Calculated properties

Formula & Space group & Functional & Volume [Å³ per atom] \\
\hline
monoclinic Cd3Se2S & Cc & r2SCAN+rVV10 & 27.2 \\